Simulation summary

compound; symmetry; system; functional; remark; result
extra molybdenum atom in amorphous SiO2 with an OH content of one group per six Si atoms; -; in charge state +1, EF = (E_VBM + E_CBM)/2, averaged over the most favourable site per cell; r²SCAN; "not checked against measurements; the glass is a bond-switching model; the glass settled further in some cells"; "solution energy with bulk molybdenum as the reference state 2.65 eV; E_sol vs. isolated Mo atom -2.97 eV"
Pt; Fm-3m, no. 225; bound vacancy–boron pair, B neighboring 5 Pt, incl. vacancy formation, μ_B from B2H6 with H2 as product; RPBE on rescaled r²SCAN geometries; "not checked against measurements; run without spin, though r2SCAN would give the crystal moments"; "solution energy without ZPE correction 0.11 eV; solution energy including r2SCAN zero-point energy -0.21 eV"